Calculated properties

Within r2SCAN+rVV10, a free-standing (101) film of 8 cation layers cut from polar orthorhombic (Pca21) Hf0.5Zr0.5O2 (polar axis c, Hf and Zr in alternate planes, 1×2 cell, with 1 × (O²⁻ added on the positive face and O²⁻ taken off on the negative face) per 74 Å² cell) (remark: not checked against measurements) is found to have an average cation Bader charge in cation layer 7 (counted from the positive polar surface) of 2.66 e and an average cation Bader charge in cation layer 8 (counted from the positive polar surface) of 2.59 e.